Calculated properties

With DFT (r2SCAN), we obtain for O at the N position next to Be at the Al position in AlN (charge state 0) a q_Bader(N) averaged over 3 atoms 2.3 Å from the defect center of -2.41 e, a q_Bader(Al) averaged over 3 atoms 2.5 Å from the defect center of 2.41 e, a q_Bader(N) averaged over 2 atoms 3.2 Å from the defect center of -2.40 e, a q_Bader(Al) averaged over 2 atoms 3.6 Å from the defect center of 2.40 e, a q_Bader(N) averaged over 2 atoms 3.7 Å from the defect center of -2.40 e and a q_Bader(Al) averaged over 2 atoms 3.8 Å from the defect center of 2.40 e.